Task: estimate the RPBE result for Cd2Co3Ni3C2 (P-4m2).
Answer: average volume per atom 11.6 Å^3/atom

Task: estimate the GGA-PBEsol result for stannite copper zinc germanium selenide (I-42m) (+3% equibiaxial strain in (001)).
Answer: strain energy E$_{s}$ 8.515 meV atom⁻¹ and mean in-plane normal stress in the tension-positive convention 2.103 GPa

Q: What does optB88-vdW give for Ga$_{2}$TeSe (P-3m1) (remark: doubtful: the gap is so narrow that the bands may be inverted)?
A: The electron effective mass is 0.07 m₀.

Q: What does DFT-LDA give for NbTiO$_{4}$ (Cmmm)?
A: The DOS within ~0.2 eV of E$_{F}$ is 0.555 states/eV per atom.

Q: What does GGA-PBE give for selenium (P3$_{1}$21)?
A: The electron effective mass is 0.10 m₀.

Q: What does DFT-LDA give for ZrGe$_{2}$SiO$_{8}$ (Imm2)?
A: The density ρ is 5.664 g/cm^3, the mean nearest-neighbour distance is 1.842 Å, the unit cell dimension a is 6.179 Å, the b lattice parameter is 6.353 Å and the cell length c is 11.73 Å.

Q: What does GGA-PBEsol give for PbGa$_{2}$ (P-3m1)?
A: The heat of formation is 0.10 eV/atom.

Q: What does PET-OMat-S (machine-learned potential) give for CuNi$_{3}$Co$_{4}$ (Pmmm) (remark: without LO-TO splitting)?
A: The maximum zone-center phonon frequency (no LO-TO splitting) is 268 1/cm.

In the lab, La (Fm-3m) shows a bulk modulus of 24.8 GPa (fcc).
Task: estimate the GGA-PBEsol result for face-centered cubic lanthanum.
Answer: bulk modulus K 26 GPa

Q: What does SevenNet-l3i5 (machine-learned potential) give for Al$_{4}$AgNi$_{2}$Co (Pmmm) (remark: doubtful: it relaxed to a cell whose proportions differ from the given one's by over 8%)?
A: The frequency of the lowest Γ-point optical mode (negative values denote imaginary frequencies) is 61.56 1/cm.

Task: estimate the HSE result for a freestanding sheet of NiMgCl$_{4}$.
Answer: highest spin moment of any atom 1.671 μ_B

Task: estimate the RPBE result for TaWGe4 (Cmmm) (remark: doubtful: it includes the strain energy of another functional's geometry).
Answer: heat of formation 0.07 eV/atom

Q: What does GGA-PBEsol give for a sheet of GaSe (on the lattice of GaS) (remark: doubtful)?
A: The electron affinity (EA) is 3.64 eV.

Q: What does LAK give for AgHgAsS3 (Cc) (-4.5% biaxial strain in the (001) plane, other dimensions held)?
A: The harmonic average of the effective mass of holes over crystal directions is 0.870 m₀.

Q: What does BLYP give for In$_{2}$PSb (R-3m) (remark: doubtful)?
A: The average v$_{F}$ is 8.758 10⁵ m/s.

Q: What does GGA-PBE give for Zn$_{3}$CdO$_{4}$ (Amm2) (remark: doubtful: the gap is so narrow that the bands may be inverted)?
A: The electron effective mass is 0.06 m₀.

Experimentally, SiC (β, F-43m) has a formation enthalpy of -65.27 kJ/mol (298.15 K).
Q: What does GGA-PBE give for silicon carbide (P6$_{3}$/mmc)?
A: The heat of formation is 0.51 eV/atom.

Task: estimate the GGA-PBE result for TiHfSr$_{2}$O$_{6}$ (Amm2) (+3% biaxial (100) strain at constant perpendicular cell length).
Answer: strain energy E$_{s}$ 18.59 meV atom⁻¹ and mean in-plane normal stress in the tension-positive convention 6.620 GPa

Q: What does MEAM (force field) give for CuPd$_{3}$ (Cmmm) (+1.6% equibiaxial strain in (001))?
A: The average volume per atom is 14.0 Å^3/atom.

Q: What does DFT-LDA give for a sheet of VSSe (+1% biaxial strain in its plane) (remark: doubtful)?
A: The strain energy E$_{s}$ is 1.919 meV atom⁻¹ and the mean in-plane 2D stress (positive = tensile) is 0.964 N/m.

Task: estimate the SevenNet-l3i5 (machine-learned potential) result for PdPtSi (F-43m).
Answer: average volume per atom 15.7 Å^3/atom

Q: What does PET-OMat-S (machine-learned potential) give for K3TaNb2O9 (P4mm) (+3% shear strain between [110] and [001]) (remark: doubtful: the cells may differ in a second way, such as a distortion that only some of them made, so their differences needn't come from the stated change)?
A: The strain energy E$_{s}$ is 1.824 meV atom⁻¹.

Q: What does GGA-PBEsol give for CuKH$_{2}$O$_{2}$ (C2) (at 10 GPa) (remark: doubtful)?
A: The harmonic average of the effective mass of holes over crystal directions is 2.570 m₀.

Q: What does DFT-LDA give for MgZn3S4 (P3m1)?
A: The heat of formation is -1.05 eV/atom.